DFT results

| Compound | Symmetry | System | Theory | Result | observed |
|---|---|---|---|---|---|
| Zr2CN | C2/m | +3.6% (001) biaxial strain | PBE | electronic density of states near the Fermi level (within about 0.2 eV) 0.280 states/eV per atom; E_strain 47.88 meV atom⁻¹; average in-plane stress (σ_xx + σ_yy)/2 (tensile > 0) 15.86 GPa | - |
| high quartz (silica) | - | uniaxial strain ε = -0.75% along [1-100] | r2SCAN+D3(BJ) | effective mass of electrons 0.53 m_e | SiO2 (amorphous): electron mass 0.5 m_e (film, tunnelling effective mass, thermally grown thin oxide, Fowler-Nordheim tunnelling) |